Simulation summary

We ran r2SCAN on CuAuZn2 (I4/mmm) and found that its volume-normalised absorption cross-section of a small spherical particle in water over 400–700 nm is 22 μm²/μm³ and its volume-normalised absorption cross-section of a small spherical particle in water over 700–1350 nm is 1.0 μm²/μm³.

When ordered CuAlTe$_{1.5}$Se$_{0.5}$ (No. 5) is calculated with r2SCAN+rVV10 shifted to the HSE06 gap, the calculated energy difference ΔE (absorption onset minus band gap) is 0.15 eV, the threshold energy for direct absorption of 10 per micrometer is 3.03 eV, the direct optical absorption coefficient α at λ = 589 nm is 0.34 per μm and the theoretical maximum power conversion efficiency of a 0.5 μm thick solar cell from direct absorption is 17.0 %.

When Pt$_{2}$Rh (No. 139) is calculated with r2SCAN, the average volume per atom is 15 Å^3/atom.

We ran r2SCAN on Au$_{3}$Ge$_{4}$PdY$_{2}$ (No. 115) and found that its optical dielectric constant (real part, 633 nm) is -2.8 and its imaginary part of the dielectric constant at a wavelength of 633 nm is 20.

We ran r2SCAN on ordered Sn$_{0.5}$Ge$_{0.5}$F$_{3}$ (No. 12) and found that its effective mass of electrons is 0.95 m_e.

We ran r2SCAN+rVV10 on ClF$_{6}$O$_{2}$Ru (No. 13) and found that its maximum local spin magnetic moment μ$_{spin}$ within a sphere is 1.57 μ_B.

We ran HSE06 on Ag$_{2}$MgS$_{4}$Sn (No. 82) and found that its calculated bandgap is 1.9 eV.

We ran HSE06 on Mn$_{2}$N$_{6}$Th$_{3}$ (No. 139) and found that its calculated min. direct gap is 0.77 eV.